{"formula": "tetragonal AlGaIrNi", "sg": "P4mm", "xc": "r2SCAN", "electronic density of states at the Fermi level N(E_F) [per eV per atom]": 0.35}